Calculated properties

r2SCAN meta-GGA run on PdTiP₈ in P3̄1c finished: site magnetic moment (max.) = 0.53 Bohr magnetons, saturation magnetization = 0.00 T, absolute value of the spin polarization at E_F = 0.0 %, FM stabilisation energy against the most favourable competing order = -11.1 meV per magnetic atom